Calculated properties

When a freestanding (001)-oriented monoclinic ZrO2 (P21/c) thin film with a thickness of 6 cation layers (2×1 cell, bare, doped with 1 Zn for Zr and 1 O vacancy per 54 Å² cell, dopants in the middle layers) is calculated with r²SCAN on r²SCAN+rVV10 geometries (remark: not checked against measurements; the doped film is only metastable), the solution energy (taking up wurtzite ZnO and giving off monoclinic ZrO2) is 1.608 eV per Zn and the magnitude of the change on doping in the vacuum-level step is 0.22 eV.